Simulation summary

Calculations on an O atom (bonded to 4 Zn; 2.75 Å from the defect) at interstitial H (charge -1; as H on metal; nearest metals Zn at 1.7 Å, Zn at 2.0 Å, Zn at 2.2 Å, Zn at 3.0 Å and Ga at 3.2 Å) in amorphous gallium zinc oxide with an atomic Ga:Zn ratio of 1:5 with HSE06 on r2SCAN geometries (remark: such values missed their lab check; a learned potential made the glass; usually not the lowest form at this charge) yield a ¹⁷O quadrupolar coupling constant C_Q of 1.97 MHz. Calculations on a Mo interstitial in B-Ta2O5 in No. 15 with r2SCAN with HSE06 band edges (remark: a lower state may be missing; an unsure finite-size correction; such peaks were too low in GaN) yield a PL band maximum ħω_max for radiative capture of a CBM electron in charge state +5 of 1.49 eV. With r2SCAN with HSE06 band edges, we obtain for a P interstitial in ordered Hf0.5Zr0.5O2 in No. 65 (remark: a lower state may be missing; the host's gap may be too narrow; the carriers probably lie mostly on the host's atoms) a (3-/1-) charge transition level above the VBM of 3.81 eV and a (3-/1-) charge transition level below the CBM of 1.49 eV. With PBEsol on r2SCAN geometries, we obtain for Be_Cu at the ESF on the (111) plane in Cu in No. 225 (remark: not checked against measurements) a ΔE_seg (site adjacent to the fault plane, nearest position, negative = segregation favored) of -0.016 eV and a ΔE_seg (most favorable site near the fault, negative = segregation favored) of -0.036 eV. With ωB97M-V without VV10//ωB97X-D3(BJ), we obtain for gaseous ZnEt(NH2) (name: amido(ethyl)zinc) a permanent electric dipole moment of 0.71 D. With B2GP-PLYP-D3(BJ)//ωB97X-D3(BJ), we obtain for the gas-phase ion-pair formation e⁻ + Co(CO)2(NO)(OH2) → Co(CO)(NO)(OH2)⁻ (as loosely held pieces) + CO⁺ + e⁻ (remark: not checked against measurements) a thermochemical threshold at 0 K of 14.26 eV. With rev-vdW-DF2//r2SCAN+rVV10, we obtain for the reaction Al(NMe3)* + NMe3(g) → Al(NMe3)2* at the added Al atom (originally bonded to 5 F) on defective α-AlF3(01-12) surface with one AlF3 added as an ad-unit (1.92 nm² surface cell) (remark: not checked against measurements; a state may be metastable) a ligand-uptake reaction energy of -0.87 eV. Calculations on a surface O atom (bonded to 2 Hf, and to Sn of the adsorbate; 0.6 Å below the adsorbate-free surface's top heavy atom; one of 2 alike) beside the adsorbed product of the step O-H* + Sn(NMe2)4 → O-Sn(NMe2)3* + HNMe2 on hydroxylated monoclinic HfO2(001) surface (7.6 bridging OH/nm²) (coverage = 0.95/nm2) with r2SCAN ΔSCF on r2SCAN+rVV10 geometries (remark: its lab check passed, but had no case like this; the product may have lower forms) yield an O 1s binding energy (referenced to the vacuum level of the adsorbate-free surface, calibrated to one measured line) of 534.92 eV, an O 1s BE shift from the substrate signal of -0.38 eV, an initial-state contribution to the O 1s core-level shift relative to the substrate peak of -0.37 eV and a final-state term of ΔEB(O 1s) relative to the substrate peak of -0.01 eV. With harmonic transition-state theory on rev-vdW-DF2, we obtain for the reaction Co(acac)* → Co(CH3C(O)CHC(CH2)O)* + H* on Al/Co-terminated CoAl(110) (acac: acetylacetonate) (remark: this method missed its lab check on barriers; the program warned about an electronic state) a log10(k1/s⁻¹), forward step, T = 200 °C of 5.7, a log10(k1/s⁻¹), forward step, T = 300 °C of 7.1, a log10(k1/s⁻¹), forward step, T = 400 °C of 8.1 and a log10(k_rev/s⁻¹) at 300 °C, per site at unit coverages of 2.8. Calculations on the reaction Ru(EtCp)(dmpd)* + O* → Ru(CH3C(CH)CHC(CH2)CH3)(EtCp)* + OH* on Ru(0001) precovered with 7.5 O per nm² (1.59 nm² cell, dmpd: 2,4-dimethylpentadienyl) with rev-vdW-DF2 (remark: this method missed its lab check on clean surfaces' barriers; the clean surface's cell may differ in width) yield a TS energy shift, covered minus clean surface, gas-referenced of 0.43 eV. Calculations on a Cl interstitial in ordered Sc0.125Al0.875N in No. 8 (ordered alloy) with r2SCAN with HSE06 band edges (remark: a lower state may be missing; not converged with the cell's size; such peaks were too low in GaN) yield a free-to-bound emission peak (radiative hole capture, initial q = -1) of 2.11 eV. Calculations on an O atom (in a molecule with no bond to the surface; bonded to H and C; donating an H bond to O) of intact adsorbed tBuCOOH on amorphous SiO2 with 4.1 OH per nm² (coverage 0.69 per nm²) with r2SCAN ΔSCF on r2SCAN+rVV10 geometries (remark: not checked against measurements; one small patch, and a learned potential made the glass; the surface is metastable, as it has a lower form) yield a core-level O 1s binding-energy shift (relative to O bonded to H and C in gaseous tBuCOOH) of -0.36 eV, an initial-state part of the O 1s shift (relative to O bonded to H and C in gaseous tBuCOOH) of 0.61 eV and a final-state (screening) part of the O 1s shift (relative to O bonded to H and C in gaseous tBuCOOH) of -0.97 eV. Calculations on a B atom (in a molecule with no bond to the surface; bonded to 4 H and B; one of 2 alike) of intact adsorbed B2H6 on bare a-InGaZnO4 surface (coverage = 0.86/nm2) with PBEsol ΔSCF on r2SCAN+rVV10 geometries (remark: not checked against measurements; one small patch, and a learned potential made the glass; at best metastable, as a reacted form is lower) yield a B 1s core-level shift (CLS) from the line of B with bonds to 4 H and to B in gas-phase B2H6 of -0.58 eV. Calculations on the gas-phase dissociation BH2(NEt2) → BH2 + NEt2 with CCSD(T)//ωB97X-D3(BJ) (remark: not checked against measurements) yield a bond dissociation energy (BDE) at 0 K of 5.62 eV. With RPBE//rev-vdW-DF2, we obtain for CH2N(ads) → HCN(ads) + H(ads) on the W(110) surface an ETS − EIS, with the adsorbed reactant as initial state of 0.45 eV. Calculations on InAs (F-43m) with Zn on 6.25% of the In sites (1.1×10²¹ cm⁻³) (periodic array of neutral dopants, at the undoped r2SCAN+rVV10 lattice, no spin-orbit coupling) with r²SCAN (remark: the same calculation in HSE06 missed its lab check) yield a rigid-band blue shift of the absorption edge of the undoped host at the same hole density of 0.555 eV, an optical effective mass of the undoped host at the same hole concentration in the rigid-band approximation of 0.499 mₑ and a rigid-band unscreened plasma energy of the pristine host at equal hole density of 1.75 eV. Calculations on manganese replacing tantalum at the pure screw (1/2)⟨111⟩ dislocation in Ta in No. 229 (1/2⟨111⟩ dislocation, line along ⟨111⟩, one defect every 8.5 Å along the dislocation) with GGA-PBEsol (remark: the same calculation in r2SCAN missed its lab check) yield a segregation energy to the dislocation, sign chosen so that positive means attraction of 0.03 eV. Calculations on an O atom (neighbours Zn at 1.95 Å (which has 4 O), Zn at 2.04 Å (5 O), In at 2.15 Å (5 O), In at 2.24 Å (4 O); 2.93 Å from the defect) at an O vacancy holding one H (charge -1; as H on metal; the missing O was bonded to 3 In; nearest metals In at 2.1 Å, In at 2.1 Å, In at 2.3 Å, In at 3.5 Å and Zn at 3.5 Å) in amorphous indium zinc oxide with an atomic In:Zn ratio of 1:5 with r²SCAN (remark: not checked against measurements; a learned potential made the glass; it may ionize in a larger cell; metals trap two of the electrons, and in HSE06 such forms are almost never as stable as charge +1; without the cell's charged background, about 0.2 eV higher per unit of positive charge; with the core hole its sign may differ) yield an initial-state O 1s core-level shift (CLS) from the mean O binding energy in the defect-free film of -0.17 eV and an initial-state chemical shift of the O 1s XPS binding energy from the same atom's defect-free value of -0.25 eV. With RPBE//r2SCAN+rVV10, we obtain for the reaction O-H* + HfCl4 → O-HfCl3* + HCl (first ligand exchange) on hydroxylated monoclinic ZrO2(-111), with 2.3 terminal OH, 2.3 bridging OH and 2.3 H2O per nm² (1.33 nm² supercell) (remark: not checked against measurements) an overall reaction energy ΔE (isolated reactants → isolated products) of -0.24 eV, an E(adsorbed products before desorption) − E(separated reactants) of -0.16 eV and an energy required to desorb the gaseous product of -0.07 eV. Calculations on the etch step (*Ge)2GeF2 + HF(g) + H2O(g) → (*Ge)GeF3 + *GeH + H2O(g) (HF breaking the Ge-Ge back bond, with H2O as the proton's relay; once the site has reacted with 1 HF) on Ge(100)-2×1 with the dangling bond of every dimer atom saturated by one H (1.28 nm² surface cell) with rev-vdW-DF2//r2SCAN+rVV10 (remark: not checked against measurements) yield an E_coads (both molecules before reaction, negative when bound) of -0.93 eV, an overall reaction energy (isolated reactants to isolated products) of 0.00 eV, a ΔE_rxn from isolated reactants to adsorbed products (before desorption) of -0.34 eV and an E_des of the gaseous product of 0.34 eV. With HSE06, we obtain for Co replacing Ga in CuAu-type In0.5Ga0.5As (alloy with ordered site occupancies, energetically preferred defect structure taken separately for each charge) (remark: not checked against measurements) a relaxation volume ΔV_rel of the -1 charge state, Fermi energy at the valence band edge of -2.6 Å3, a relaxation volume in charge state -1 with the Fermi level at the conduction band minimum of -19.2 Å3, a change in formation energy per unit tensile biaxial strain in the (001) plane for charge state -1 with the Fermi level at the valence band maximum of 34 meV/% and a change in formation energy per unit tensile strain under uniaxial stress along [100] of the tetragonal cell, charge state -1, Fermi level at the valence band maximum of 17 meV/%. With CCSD(T)//ωB97X-D3(BJ), we obtain for the RhCl + O⁺ + 2e⁻ channel in the electron ionization of gas-phase RhOCl (remark: not checked against measurements; a large triples correction) a thermochemical threshold at 0 K of 17.46 eV. With rev-vdW-DF2, we obtain for substitutional Ta on one Si site 1.5 Å below the Si-terminated IrSi(011) surface (indices refer to a cell with b < a < c) (remark: this method missed its lab check on pure metals; a whole plane shifted sideways, so it may depend on the slab's size; reference state: a whole plane shifted sideways, so it may depend on the slab's size) an energy change on moving the impurity to this site from an equivalent site 4.5 Å below the surface of 0.08 eV. Calculations on the transformation of HF plus Ge(OH)(SiH3)3 into GeF(OH)(SiH3)2 plus SiH4 under aqueous conditions (un-ionized molecules at 1 M in pure water, without explicit solvation) with ωB97M-V/SMD//B3LYP-D4 (remark: checked against only a few measurements; the continuum hydrates HF too weakly) yield a free-energy change ΔG from reactants to products at 25 °C of -57.8 kJ/mol and an electronic energy change of the reaction of -49.3 kJ/mol.